DFT results

| formula | system | functional | remark | bond length averaged over the stretching bonds [angstrom] |
|---|---|---|---|---|
| hydroxylated α-cristobalite SiO2(101) (single silanols, 4.9 OH/nm²) | band of the Mo-O stretch of OH bonded to Mo (mixed with the motion of the slab's own bonds; one mode per cell) at the reacting site after the step O-MoCl4* + H2O → O-MoCl3(OH)* + HCl (earlier: MoCl5 binds at O-H and loses Cl as HCl), supercell cross-section 1.6 nm² | DFT-PBEsol | the product may have lower forms | 1.850 |
| p(2×2) asymmetric-dimer phase of bare Si(100) | band of the Si-N stretch of N bonded to two C and Si (mixed with the motion of the slab's own bonds; one mode per cell) at the reacting site after the step Hf(NEtMe)4 → Hf(NEtMe)3* + NEtMe*, supercell cross-section 1.2 nm² | DFT-PBEsol | the product may have lower forms | 1.750 |
| (0001)-oriented β-Si3N4 with 6.0 NH2 and 6.0 NH surface species per nm² | band of the antisymmetric N-H stretch of hydrogen-bonded NH2 bonded to Si (one mode per cell) at the reacting site after the step N-H* + Hf(MeCp)2Me(OMe) → N-Hf(MeCp)2(OMe)* + CH4, supercell cross-section 1.5 nm² | DFT-PBEsol | the product may have lower forms | 1.023 |
| fluorinated monoclinic HfO2(-111), with 18.3 F per nm² | band of the Hf-F stretch of F bonded to three Hf (mixed with the skeletal bend at Hf bonded to five F and four O; skeletal bend at Hf bonded to four F and three O; 5 modes per cell), supercell cross-section 1.3 nm² | DFT-PBEsol | - | 2.208 |
| NH2/H-terminated AlN(10-10) (one NH2 on each surface Al, one H on each surface N) | band of the antisymmetric N-H stretch of weakly hydrogen-bonded NH2 bonded to Al (6 modes per cell), supercell cross-section 0.9 nm² | rev-vdW-DF2 | - | 1.023 |
| hydroxylated α-Al2O3(0001) surface with 15.3 bridging OH groups per nm² | band of the O-H stretch of hydrogen-bonded OH bonded to two Al (the higher in wavenumber of 2 such; one mode per cell) at the reacting site after the step O-H* + SiMe3(NMe2) → O-SiMe3* + HNMe2, supercell cross-section 1.4 nm² | DFT-PBEsol | the product may have lower forms | 0.977 |
| clean Ru(0001) | band of the C-H stretch of CH3 bonded to N (the 3rd highest in wavenumber of 5 such; one mode per cell) at the reacting site after the step Hf(NMe2)4 → Hf(NMe2)3* + NMe2*, supercell cross-section 1.0 nm² | DFT-PBEsol | the product may have lower forms | 1.120 |